Computed values

compound; symmetry; system; method; remark; result
CaMo2O5; P2_1/m; +3% (100) biaxial strain; HSE03; doubtful: the cell isn't fully relaxed; "strain energy per atom 18.04 meV atom⁻¹; direction-averaged in-plane stress σ_ip (positive for tension) 6.995 GPa"
In4GaSb5; Imm2; +1.2% (001) biaxial strain; LDA; -; "strain energy per atom 1.821 meV atom⁻¹; direction-averaged in-plane stress σ_ip (positive for tension) 0.758 GPa"
Cs2AuAs; Cmcm; +1.5% biaxial strain in the (001) plane; PET-MAD-S 1.6 (machine-learned potential); -; "strain energy per atom 1.666 meV atom⁻¹; direction-averaged in-plane stress σ_ip (positive for tension) 0.461 GPa"
Nb2CrMn; Fm-3m; [001] axis strained uniaxially by +1%; PET-OMat-S (machine-learned potential); -; "strain energy per atom 1.204 meV atom⁻¹; uniaxial stress σ (positive in tension) 2.634 GPa"
MgZn2SSe2; I-4m2; +1% (100) biaxial strain; BEEF-vdW; -; "strain energy per atom 1.405 meV atom⁻¹; direction-averaged in-plane stress σ_ip (positive for tension) 1.032 GPa"
WMo3S6Te2; P3m1; +2.4% biaxial strain in the (0001) plane, other dimensions held; rVV10; -; "strain energy per atom 15.86 meV atom⁻¹; direction-averaged in-plane stress σ_ip (positive for tension) 4.931 GPa"
Mg2Si; Fm-3m; +2% (111) biaxial strain, out-of-plane dimension fixed; PBEsol+D3(BJ); -; "strain energy per atom 7.771 meV atom⁻¹; direction-averaged in-plane stress σ_ip (positive for tension) 2.872 GPa"
marcasite-type RuAs2; Pnnm; [001] axis strained uniaxially by +1%; r2SCAN; -; "strain energy per atom 1.122 meV atom⁻¹; uniaxial stress σ (positive in tension) 2.221 GPa"
Cu2CdSnS2Se2; C2; -0.75% (001) biaxial strain; PBEsol; -; "strain energy per atom 0.649 meV atom⁻¹; direction-averaged in-plane stress σ_ip (positive for tension) -0.629 GPa"
Ba2IrO4; I4/mmm; -0.5% uniaxial strain along [110]; MACE-MPA-0 (machine-learned potential); -; "strain energy per atom 0.159 meV atom⁻¹; uniaxial stress σ (positive in tension) -0.644 GPa"
Ti3Mo2; R-3m; +2% biaxial strain in the (0001) plane, other dimensions held; EAM (force field); -; "strain energy per atom 14.29 meV atom⁻¹; direction-averaged in-plane stress σ_ip (positive for tension) 6.520 GPa"
Co2NiAl3; C2/m; -4.5% biaxial strain in the (001) plane, other dimensions held; PET-OMat-S (machine-learned potential); -; "strain energy per atom 63.00 meV atom⁻¹; direction-averaged in-plane stress σ_ip (positive for tension) -20.59 GPa"